Calculated properties

missing Al atom with H added, near the boundary of amorphous Al$_2$O$_3$ on amorphous InGaZnO$_4$, distance from interface 1 into the amorphous Al$_2$O$_3$: 1.8 Å by r2SCAN (remark: one site in one model; the passivant doesn't stay bonded at the defect; its depth differs with its charge; not checked against measurements) => energy to release H to an interstitial site 5.2 Å into amorphous Al$_2$O$_3$, Fermi level at the VBM of amorphous InGaZnO$_4$ 1.27 eV